DFT results

crystal  symmetry  case  functional  p-type zT_max at 600 K with κ_lat extrapolated from 300 K
pyrite-type MgTe2  Pa-3  temperature: 300  derived from AMSET without the carriers' screening of phonons (r2SCAN's bands fitted to HSE06's, with spin-orbit coupling), and from the phonons' Boltzmann equation (r2SCAN+rVV10)  0.7
SrNb2Se4  Pbcm  temperature: 300  derived from AMSET without the carriers' screening of phonons (r2SCAN's bands fitted to HSE06's, with spin-orbit coupling), and from the phonons' Boltzmann equation (r2SCAN)  0.34
LuSbTe3  R-3m, No. 166  temperature: 300  derived from AMSET without the carriers' screening of phonons (r2SCAN's bands fitted to HSE06's, with spin-orbit coupling), and from the phonons' Boltzmann equation (r2SCAN+rVV10)  0.46
Cu2HgTiSe4  P-42m, No. 111  temperature: 300  derived from AMSET without the carriers' screening of phonons (r2SCAN's bands fitted to HSE06's, with spin-orbit coupling), and from the phonons' Boltzmann equation (r2SCAN)  0.8
ordered Hg0.5Cd0.25Zn0.25S  I-42m, No. 121  temperature: 300  derived from AMSET without the carriers' screening of phonons (r2SCAN's bands fitted to HSE06's, with spin-orbit coupling), and from the phonons' Boltzmann equation (r2SCAN+rVV10)  0.77
SrCd2Sb2  P-3m1, No. 164  temperature: 300  derived from AMSET without the carriers' screening of phonons (r2SCAN's bands fitted to HSE06's, with spin-orbit coupling), and from the phonons' Boltzmann equation (r2SCAN+rVV10)  0.53
MoTe2  P63/mmc, No. 194  -  derived from AMSET without the carriers' screening of phonons (r2SCAN's bands fitted to HSE06's, with spin-orbit coupling), and from the phonons' Boltzmann equation (r2SCAN+rVV10)  0.58
CsNbMoTe4  Pbcm, No. 57  temperature: 300  derived from AMSET without the carriers' screening of phonons (r2SCAN's bands fitted to HSE06's, with spin-orbit coupling), and from the phonons' Boltzmann equation (r2SCAN)  0.33
Cu2ZnTiTe4  P-42m, No. 111  temperature: 300  derived from AMSET without the carriers' screening of phonons (r2SCAN's bands fitted to HSE06's, with spin-orbit coupling), and from the phonons' Boltzmann equation (r2SCAN)  0.33
CuAu-ordered CuInS2  -  -  derived from AMSET without the carriers' screening of phonons (r2SCAN's bands fitted to HSE06's, with spin-orbit coupling), and from the phonons' Boltzmann equation (r2SCAN)  0.37
Zn2WO4  C2/c  -  derived from AMSET without the carriers' screening of phonons (r2SCAN's bands fitted to HSE06's, with spin-orbit coupling), and from the phonons' Boltzmann equation (r2SCAN+U)  0.23
BaSrMgP2  Cmc21, No. 36  -  derived from AMSET without the carriers' screening of phonons (r2SCAN's bands fitted to HSE06's, with spin-orbit coupling), and from the phonons' Boltzmann equation (r2SCAN+rVV10)  0.17
GeAsTe3  R-3, No. 148  temperature: 300  derived from AMSET without the carriers' screening of phonons (r2SCAN's bands fitted to HSE06's, with spin-orbit coupling), and from the phonons' Boltzmann equation (r2SCAN+rVV10)  0.78
Na2MgSi  P63/mmc, No. 194  temperature: 300  derived from AMSET without the carriers' screening of phonons (r2SCAN's bands fitted to HSE06's, with spin-orbit coupling), and from the phonons' Boltzmann equation (r2SCAN+rVV10)  1.16
Cu2ZnGeTeS3  Cm, No. 8  -  derived from AMSET without the carriers' screening of phonons (r2SCAN's bands fitted to HSE06's, with spin-orbit coupling), and from the phonons' Boltzmann equation (r2SCAN)  0.36
FeSi-type RuSi  P213  -  derived from AMSET without the carriers' screening of phonons (r2SCAN's bands fitted to HSE06's, with spin-orbit coupling), and from the phonons' Boltzmann equation (r2SCAN)  0.61
BaCdPbP2  R-3m  temperature: 300  derived from AMSET without the carriers' screening of phonons (r2SCAN's bands fitted to HSE06's, with spin-orbit coupling), and from the phonons' Boltzmann equation (r2SCAN+rVV10)  0.31
Cu3Au3Nb2Se8  P222, No. 16  -  derived from AMSET without the carriers' screening of phonons (r2SCAN's bands fitted to HSE06's, with spin-orbit coupling), and from the phonons' Boltzmann equation (r2SCAN)  1.38
Y3Au3Sb4  I-43d, No. 220  temperature: 300  derived from AMSET without the carriers' screening of phonons (r2SCAN's bands fitted to HSE06's, with spin-orbit coupling), and from the phonons' Boltzmann equation (r2SCAN+rVV10)  2.15
Sn2GeTe3  Cmc21, No. 36  temperature: 300  derived from AMSET without the carriers' screening of phonons (r2SCAN's bands fitted to HSE06's, with spin-orbit coupling), and from the phonons' Boltzmann equation (r2SCAN+rVV10)  1.43
Zn2AuGaTe4  I-42m, No. 121  temperature: 300  derived from AMSET without the carriers' screening of phonons (r2SCAN's bands fitted to HSE06's, with spin-orbit coupling), and from the phonons' Boltzmann equation (r2SCAN+rVV10)  0.96
Ag4CdSi2Te7  C2, No. 5  temperature: 300  derived from AMSET without the carriers' screening of phonons (r2SCAN's bands fitted to HSE06's, with spin-orbit coupling), and from the phonons' Boltzmann equation (r2SCAN)  1.01
ZrI2  P63/mmc, No. 194  temperature: 300  derived from AMSET without the carriers' screening of phonons (r2SCAN's bands fitted to HSE06's, with spin-orbit coupling), and from the phonons' Boltzmann equation (r2SCAN+rVV10)  0.76
BiScTe3  Pnma, No. 62  temperature: 300  derived from AMSET without the carriers' screening of phonons (r2SCAN's bands fitted to HSE06's, with spin-orbit coupling), and from the phonons' Boltzmann equation (r2SCAN+rVV10)  0.58